rev-vdW-DF2 predicts that a neutral S antisite on the Se site (site 4 of 7) in Sn₂Ge₂SSe₇ (P3m1) (supercell of 36 atoms) has a density of states within about 0.4 eV of the Fermi energy of 0.277 states/eV per atom.

r²SCAN-L gives a Co-on-Ru substitution (site 4 of 5) in intermetallic Ru₄Ir (P-6m2) (12.5% Co-doped) a density of states within about 0.4 eV of the Fermi energy of 0.930 states/eV per atom, a spin polarization near the Fermi level of -1.95 %, a net spin magnetisation per cell of 1.419 μB and a maximum spin magnetic moment on a single atom of 1.426 μB.